First-principles data

MnCl2(10-14) surface, reaction Mn* + Cl* + HCOOH(g) → Mn(HCOO)* + HCl(g) at a top Mn atom (originally bonded to 5 Cl), 1.58 nm² slab cell by HSE06-D3(BJ)//r²SCAN+rVV10 (remark: not checked against measurements) => reaction energy of ligand uptake 0.25 eV
NiCl2(10-14) with one added NiCl2 unit, reaction Ni(NMe3)* + NMe3(g) → Ni(NMe3)2* at the added Ni atom (originally bonded to 4 Cl), 1.44 nm² cell by rev-vdW-DF2//r²SCAN+rVV10 (remark: not checked against measurements) => reaction energy of ligand uptake -0.71 eV